crystal, case, functional, remark, "d_min(Cl–Si), adsorbate Cl to surface Si [Å]"
"Cl* on Si-terminated IrSi(011), axes b < a < c, pre-covered by 7.6 Cl*/nm²", slab area 1.57 × 10⁻¹⁴ cm² per cell, rev-vdW-DF2, "the layer rearranges into a higher form than its reference, and a lower one may exist", 2.06